Computed values

At the r²SCAN+rVV10 level, amorphous hafnium titanium silicon oxide (Hf0.53Ti0.25Si0.22O2) (remark: a learned potential made the glass) shows a density of 6.56 g/cm³. At the HSE06 level, In incorporated on the Ge site in amorphous GeO (atomic ratio Ge:O = 33.3:66.7) (site-to-site average) (remark: this method failed its lab check; a learned potential made the glass) shows a (0/1−) thermodynamic transition level above the valence band edge of 1.85 eV and a (0/1−) thermodynamic transition level below the conduction band edge of 3.37 eV. According to r2SCAN, amorphous As–Te–S (19 at.% As, 8 at.% Te and 73 at.% S) (remark: a learned potential made the glass) has a zero-frequency dielectric constant of 8.217. At the r2SCAN level, amorphous Zn70Mg25In5 oxide (remark: a learned potential made the glass) shows a zero-frequency dielectric constant of 11.479. At the r²SCAN+rVV10 level, amorphous Ge–Te–Se (26 at.% Ge, 24 at.% Te and 50 at.% Se) (remark: a learned potential made the glass) shows an average BEC of Ge of 2.38 e, an average BEC of Se of -1.24 e and an average BEC of Te of -0.02 e. According to r²SCAN+rVV10, amorphous Ge–As–Te (11 at.% Ge, 30 at.% As and 59 at.% Te) (remark: a learned potential made the glass) has a dielectric constant (electronic part) of 14.6 and a zero-frequency dielectric constant of 20.3. According to r2SCAN, Hf incorporated on the Zr site in amorphous ZrO (atomic ratio Zr:O = 33.3:66.7) (site-to-site average) (remark: the same calculation in HSE06 failed its lab check; a learned potential made the glass) has a (1+/0) thermodynamic transition level above the valence band edge of 0.24 eV and a (0/1−) thermodynamic transition level above the valence band edge of 3.81 eV. At the r²SCAN+rVV10 level, amorphous hafnium silicon tantalum oxide (Si/(Hf+Si+Ta) = 0.06, Ta/(Hf+Si+Ta) = 0.05) (remark: a learned potential made the glass; this method failed its lab check; its conductivities tend to be low) shows an Allen-Feldman thermal conductivity at 600 K of 0.954 W/(m K). According to r²SCAN with HSE06's shift, amorphous Si83Ca17 oxynitride with 47% N (remark: a learned potential made the glass) has a theoretical E_g (Tauc) of 5.043 eV and a real part of the refractive index at 633 nm of 1.769. At the r²SCAN+rVV10 level, amorphous SiZrMgON (25.6 at.% Si, 7.4 at.% Zr, 5.8 at.% Mg, 39.8 at.% O and 21.4 at.% N) (remark: a learned potential made the glass) shows an average BEC of Mg of 2.14 e, an average BEC of N of -2.38 e, an average BEC of O of -2.02 e, an average BEC of Si of 3.33 e and an average BEC of Zr of 4.53 e. At the r²SCAN+rVV10 level, amorphous Ge32Se44S24 (remark: a learned potential made the glass) shows a density of 3.69 g/cm³. According to r²SCAN with HSE06's shift, amorphous Ge–Si–Se (32 at.% Ge, 33 at.% Si and 35 at.% Se) (remark: a learned potential made the glass) has a real part of the refractive index at 1550 nm of 3.446. According to HSE06, electrons trapped by the film itself in amorphous YO (atomic ratio Y:O = 40:60) (remark: this method missed its lab check; a learned potential made the glass) has a spread (1σ) across sites of the vertical defect level above E_v for charge -1 to 0 of 0.22 eV and a spread (1σ) across sites of the vertical defect level above E_v for charge -2 to -1 of 0.23 eV. According to r²SCAN+rVV10, amorphous hafnium yttrium silicon oxide (Y/(Hf+Y+Si) = 0.27, Si/(Hf+Y+Si) = 0.1) (remark: a learned potential made the glass) has a dielectric constant (electronic part) of 4.06 and a zero-frequency dielectric constant of 18.4. According to HSE06, a C interstitial defect in amorphous SiNO (atomic ratio Si:N:O = 36.4:18.2:45.5) (site-to-site average) (remark: this method missed its lab check in oxides; a learned potential made the glass; HSE06 spreads holes too much in silica) has an E_vert(0→-1) referenced to the valence band maximum of 5.39 eV, an E_CBM − ε_vert(0→-1) of 0.14 eV, an E_vert(-1→0) referenced to the valence band maximum of 1.96 eV, an E_CBM − ε_vert(-1→0) of 3.57 eV, an E_vert(-2→-1) referenced to the valence band maximum of 2.79 eV and an E_CBM − ε_vert(-2→-1) of 2.66 eV. At the r²SCAN+rVV10 level, amorphous Y70Al11Zr10Hf9 oxide (remark: a learned potential made the glass) shows a 300 K min. thermal conductivity (Cahill-Pohl) of 0.98 W/(m K), a glass-limit thermal conductivity from Cahill's formula for T ≫ Θ_D of 1.1 W/(m K), a longitudinal speed of sound of 5.57 km/s and a shear wave velocity of 2.95 km/s.